Computed values

r²SCAN on HSE06 geometries predicts that Re on C's site in C (space group Fd-3m) (charge +1, spin 1, about Td symmetry, nucleus: Re with 12 C at 1.85 to 2.59 Å, part of the defect and with the most spin) (remark: transition-metal guests' couplings missed their lab check; the orbital term is left out, and may be large) has an axial ¹⁸⁷Re hyperfine coupling b (A∥ = a + 2b) of 0.00 MHz.